First-principles data

Si-I, fluorine interstitial (F_i), net charge +1 e; r2SCAN (remark: such values missed their lab check; one k-point can split like atoms by about 0.3 eV; the frozen core may make Si's shifts 10 to 20% too large); mean initial-state Si 2p binding energy shift of 2 atoms at 1.7 Å from the defect centre, relative to the pristine crystal: 1.45 eV; mean initial-state Si 2p binding energy shift of 6 atoms at 3.1 Å from the defect centre, relative to the pristine crystal: 0.30 eV; mean initial-state Si 2p binding energy shift of 8 atoms at 4.0 Å from the defect centre, relative to the pristine crystal: 0.34 eV